cubic Sn$_3$Ge$_4$C (P$\bar{4}$3m, #215) was studied in PBE (remark: doubtful: it includes the strain energy of another functional's geometry), where its mixing energy relative to Sn$_3$C$_5$ and Sn$_3$Ge$_5$ in the P$\bar{4}$3m structure equals 146.3 meV/atom.